Computed values

## stannite Cu2ZnSiTe4 (space group I-42m)
ensemble Monte Carlo (on r2SCAN's valleys corrected by HSE06) results
electron drift velocity at 20 kV/cm: 0.837 10⁷ cm/s